Calculated properties

sodium iodide(001) surface in #225, 12.8 Å thick film by PBE → EA 2.3 eV [experiment: NaI (Fm-3m): electron affinity 1.5 eV]
InGaSe2 in #156, nanosheet, layer number N = 1 by r2SCAN (remark: doubtful) → EA 4.1 eV